Calculated properties

Task: estimate the B2GP-PLYP-D3(BJ)//ωB97X-D3(BJ) result for the gas-phase dissociative ionization e⁻ + GeCl2I2 → GeCl2I + I⁺ + 2 e⁻ (remark: not checked against measurements).
Answer: 0 K thermochemical limit for the reaction 12.74 eV

Task: estimate the PBE0-D3(BJ)//ωB97X-D3(BJ) result for the gas-phase dissociative ionization e⁻ + TeCl(OMe) → Te(OMe) + Cl⁺ + 2 e⁻ (remark: not checked against measurements).
Answer: 0 K thermochemical limit for the reaction 15.74 eV

Q: What does PBE0-D3(BJ)//ωB97X-D3(BJ) give for dissociative electron capture by gaseous WO2I2 to give WO2I⁻ and atomic iodine (remark: not checked against measurements; includes a large, rough spin-orbit shift)?
A: The 0 K thermochemical limit for the reaction is 0.81 eV.

Task: estimate the PBE0-D3(BJ)//ωB97X-D3(BJ) result for the gas-phase electron-impact dissociative ionization e + AlO(OH) → Al(OH)⁺ + O + 2e (remark: not checked against measurements).
Answer: 0 K thermochemical limit for the reaction 13.05 eV

Q: What does PBE0-D3(BJ)//ωB97X-D3(BJ) give for the gas-phase dissociative electron attachment e⁻ + HfCp(NMe2) → HfCp⁻ + NMe2 (remark: not checked against measurements)?
A: The 0 K thermochemical limit for the reaction is 3.28 eV.

Q: What does PBE0-D3(BJ)//ωB97X-D3(BJ) give for the reaction Ga(SiCl3)Cl2(g) + e⁻ → GaCl2⁻(g) + SiCl3(g) (remark: not checked against measurements)?
A: The 0 K thermochemical limit for the reaction is -0.22 eV.

Task: estimate the B2GP-PLYP-D3(BJ)//ωB97X-D3(BJ) result for the reaction InF(OH)2(g) + e⁻ → InF(OH)⁻(g) + OH(g) (remark: not checked against measurements).
Answer: 0 K thermochemical limit for the reaction 0.62 eV

Q: What does ωB97M-V//ωB97X-D3(BJ) give for the gas-phase dissociative ionization e⁻ + TiF4(NHMe2) → TiF3(NHMe2)⁺ + F + 2 e⁻ (remark: not checked against measurements)?
A: The 0 K thermochemical limit for the reaction is 12.23 eV.

Q: What does ωB97M-V//ωB97X-D3(BJ) give for the gas-phase dissociative ionization e⁻ + GaHMe → GaMe + H⁺ + 2 e⁻ (remark: not checked against measurements)?
A: The 0 K thermochemical limit for the reaction is 15.01 eV.

Task: estimate the PBE0-D3(BJ)//ωB97X-D3(BJ) result for electron attachment to an isolated CH2OH molecule with dissociation into neutral CH2 and the OH⁻ anion (parent molecule: hydroxymethyl radical) (remark: not checked against measurements).
Answer: 0 K thermochemical limit for the reaction 2.95 eV

Q: What does B2GP-PLYP-D3(BJ)//ωB97X-D3(BJ) give for the gas-phase dissociative electron attachment e⁻ + MoOCl4 → MoOCl3 + Cl⁻ (remark: not checked against measurements)?
A: The 0 K thermochemical limit for the reaction is -1.30 eV.

Task: estimate the CCSD(T)//ωB97X-D3(BJ) result for the gas-phase dissociative ionization e⁻ + WO2(NMe2) → WO(NMe2) + O⁺ + 2 e⁻ (remark: not checked against measurements; a large triples correction).
Answer: 0 K thermochemical limit for the reaction 21.06 eV